Simulation summary

r2SCAN predicts that TaZn8 (space group I4/mmm) has a calculated electronic band gap E_g with SOC included of 0.00 eV.

r2SCAN predicts that V4CoPt5 (space group Pmmm) has a worst-axis ρ_0λ of 27.9 ×10⁻¹⁶ Ω m².